DFT results

Q: What does LDA give for Ca3V2O8 in C2/m (remark: doubtful: it includes the strain energy of another functional's geometry)?
A: The ΔE_f is -3.2 eV/atom.
Experiment gives Ca3V2O8 (R3c) a formation enthalpy of -3777.9 kJ/mol, or -3.012 eV/atom (298 K).

Task: estimate the mBEEF result for orthorhombic Ba2F5 in Ibam, no. 72 (remark: doubtful: it includes the strain energy of another functional's geometry).
Answer: ΔE_f -3.6 eV/atom

Task: estimate the r2SCAN result for rhombohedral In2Se6Ta3 in R32, no. 155 (remark: doubtful: it includes the strain energy of another functional's geometry).
Answer: ΔE_f -0.8 eV/atom

Q: What does r2SCAN give for CaCoSi in P4/nmm?
A: The ΔE_f is -0.5 eV/atom.

Q: What does HSE06 give for tetragonal Ag2Ba3Mg in P4/mmm, no. 123 (remark: doubtful: it includes the strain energy of another functional's geometry)?
A: The ΔE_f is -0.2 eV/atom.

Task: estimate the r²SCAN+rVV10 result for Fe2Ni5 in C2/c (remark: doubtful: it includes the strain energy of another functional's geometry).
Answer: ΔE_f -0.1 eV/atom

Q: What does HSE06 give for hexagonal AsCsNaRb in P63mc, no. 186?
A: The ΔE_f is -0.4 eV/atom.

Q: What does r2SCAN give for orthorhombic CHf2NZr2 in Cmmm, no. 65?
A: The ΔE_f is -1.1 eV/atom.

Q: What does PBEsol give for tetragonal Au3TiZn2 in P4/mmm, no. 123?
A: The ΔE_f is -0.3 eV/atom.

Task: estimate the PET-OMat-S (machine-learned potential) result for monoclinic CoFeMn2Ni2Pd2 in P2/m, no. 10.
Answer: ΔE_f 0.1 eV/atom

Task: estimate the vdW-DF2 result for hexagonal NaPRb2 in P63/mmc, no. 194 (remark: doubtful: it includes the strain energy of another functional's geometry).
Answer: ΔE_f -0.4 eV/atom

Task: estimate the PET-OMAD-S (machine-learned potential) result for monoclinic NbRh in P2/m, no. 10.
Answer: ΔE_f -0.4 eV/atom

Task: estimate the N12 result for trigonal Ca2RaSb2 in P-3m1, no. 164.
Answer: ΔE_f -0.8 eV/atom

Q: What does HSE06 give for tetragonal InLaMgSr in P4mm, no. 99 (remark: doubtful: it includes the strain energy of another functional's geometry)?
A: The ΔE_f is -0.3 eV/atom.

Q: What does rev-vdW-DF2 give for TaTiNb5V5 in P2/m (remark: doubtful: it includes the strain energy of another functional's geometry)?
A: The ΔE_f is 0.1 eV/atom.

Task: estimate the PBEsol result for rhombohedral Cr8Ru5 in R-3m, no. 166.
Answer: ΔE_f 0.1 eV/atom

Task: estimate the r2SCAN result for monoclinic Mg4NiO5 in C2/m, no. 12.
Answer: ΔE_f -2.6 eV/atom

Task: estimate the AM05 result for orthorhombic Bi4In8SSe3 in C222, no. 21 (remark: doubtful: it includes the strain energy of another functional's geometry).
Answer: ΔE_f -0.2 eV/atom

Task: estimate the optPBE-vdW result for monoclinic SSe3SnTa in Pm, no. 6.
Answer: ΔE_f -0.6 eV/atom

Task: estimate the r2SCAN result for trigonal F6LiRbRu in P312, no. 149.
Answer: ΔE_f -2.6 eV/atom

Task: estimate the r2SCAN result for monoclinic Co6PdPtTi8 in P2/m, no. 10 (remark: doubtful).
Answer: ΔE_f -0.5 eV/atom

Q: What does r2SCAN give for hexagonal AgAu3Pd3 in P63/m, no. 176?
A: The ΔE_f is -0.1 eV/atom.

Q: What does MACE-MPA-0 (machine-learned potential) give for monoclinic CO5Sc5 in C2/m, no. 12?
A: The ΔE_f is -3.0 eV/atom.

Q: What does r2SCAN give for hexagonal AuLa2Si2Zn in P-6m2, no. 187?
A: The ΔE_f is -0.8 eV/atom.

Q: What does LDA give for orthorhombic BaBi2CaZn in Cmc21, no. 36 (remark: doubtful: it includes the strain energy of another functional's geometry)?
A: The ΔE_f is -0.8 eV/atom.

Task: estimate the MACE-MPA-0 (machine-learned potential) result for tetragonal NbW8 in I4/mmm, no. 139.
Answer: ΔE_f 0.0 eV/atom

Task: estimate the r2SCAN result for orthorhombic Hf3Pt6Ti in Amm2, no. 38.
Answer: ΔE_f -1.2 eV/atom

Q: What does r²SCAN+rVV10 give for cubic AlCl6Fr2Na in Fm-3m, no. 225 (remark: doubtful: it includes the strain energy of another functional's geometry)?
A: The ΔE_f is -2.2 eV/atom.

Q: What does LDA give for monoclinic F6GaH6InN2 in Cm, no. 8 (remark: doubtful: it includes the strain energy of another functional's geometry)?
A: The ΔE_f is -1.8 eV/atom.

Q: What does PBEsol give for monoclinic CdHg2S4Zn in Cm, no. 8?
A: The ΔE_f is -0.4 eV/atom.

Task: estimate the PBEsol result for orthorhombic CdPb3S4 in Imm2, no. 44.
Answer: ΔE_f -0.5 eV/atom

Task: estimate the r²SCAN+rVV10 result for Ga3Al3N5Sb in P3m1.
Answer: ΔE_f -1.0 eV/atom